Formula & System & Method & Remark & Reactive adsorption energy from the gas (negative if exothermic) [eV] \\
\hline
Si2H6 adsorbed on Si(100)-(2×1), with one Cl on each dimer atom & coverage 0.85 per nm², reacted: split into SiH3Cl (with Cl from the surface, unbound) and SiH3 (on Si), 1 Si-Si bond opened & rev-vdW-DF2//r2SCAN+rVV10 & not checked against measurements; other products may be lower & -0.46 \\
hexafluorobutadiene adsorbed on bare monoclinic HfO2(-111) & coverage 0.76 per nm², reacted: split into C4F5 (on Hf and O) and F (on Hf), 1 C-F bond opened & rev-vdW-DF2//r2SCAN+rVV10 & not checked against measurements; other products may be lower & -2.55 \\
Zr(NEtMe)4 adsorbed on amorphous SiO2 with 4.1 OH per nm² & coverage 0.69 per nm², reacted: ZrC12H34N4 (with H2 from the surface, on O) & rev-vdW-DF2//r2SCAN+rVV10 & the same calculation in r2SCAN+rVV10 missed its lab check; one small patch, and a learned potential made the glass; the surface is metastable, as it has a lower form; other products may be lower & -3.21 \\
SiCl4/r-TiO2(110) (clean) & coverage 0.87 per nm², reacted: split into SiCl3 (on O and Ti) and Cl (on Ti), 1 Si-Cl bond opened & HSE06-D3//r2SCAN+rVV10 & not checked against measurements; depends on the slab's thickness; other products may be lower & -2.31 \\